First-principles data

According to HSE06, a complex of silicon on the aluminum site and zinc on the aluminum site (Si_Al–Zn_Al) in aluminium nitride (AlN) (charge +1, spin 1/2, about C1 symmetry, nucleus: N with 3 Al at 1.85 to 1.89 Å and 1 Zn at 1.95 Å, 3.28 Å from the atom with the most spin) has an isotropic part of the nitrogen-14 hyperfine tensor of 2.94 MHz, an axial part b of the ¹⁴N hyperfine interaction (A∥ = a_iso + 2b) of 3.76 MHz, an e²Qq/h (¹⁴N) of 1.15 MHz, an EFG asymmetry parameter η of 0.39, a net spin within the atom's Voronoi cell of 0.070 electrons and a spin-up minus spin-down s occupation in the atom's PAW sphere of 0.002 electrons.